DFT results

Q: What does LAK on r2SCAN geometries give for an O atom (bonded to 2 Ga and 1 Zn; 3.13 Å from the defect) at an O vacancy (charge +2; the missing O was bonded to 1 In, 1 Ga and 1 Zn; nearest metals In at 2.3 Å, Zn at 2.4 Å, Ga at 2.7 Å, Zn at 2.9 Å and Zn at 3.5 Å) in InGaZnO4 (amorphous, low density, 4.75 g/cm³) (remark: such values missed their lab check; a learned potential made the glass; includes a lasting rearrangement of the glass)?
A: The ¹⁷O NMR quadrupolar coupling parameter C_Q is 3.85 MHz.